formula	space group	functional	result
In$_3$BP$_4$	P-4m2	GFN1-xTB (tight binding)	lowest zone-centre optic mode frequency (negative when imaginary) 35.92 1/cm
In2Al2N3P	Cm	r2SCAN+D3(BJ)-ATM	volume 15.0 Å3/atom
B$_4$P$_2$BiSb	P-4m2	DFT (PBEsol)	volume 14.9 Å3/atom
Sc2MoAl5	I4mm	DFT (PBEsol)	lowest zone-centre optic mode frequency (negative when imaginary) 68.98 1/cm